| crystal | system | functional | remark | ¹⁷O QCC (C_Q) [MHz] |
|---|---|---|---|---|
| amorphous InGaZnO4 with a low mass density of 4.75 g cm⁻³ | O atom (bonded to 1 In, 1 Ga and 1 Zn at 1.90 to 2.12 Å), non-defective cell, melt-quench realization 5 | HSE06 on r2SCAN geometries | such values missed their lab check; a learned potential made the glass | 5.89 |
| In2O3 in the amorphous state | O atom (bonded to 3 In at 2.10 to 2.19 Å), non-defective cell, melt-quench realization 4 | r2SCAN with semicore states | such values missed their lab check; a learned potential made the glass | 4.60 |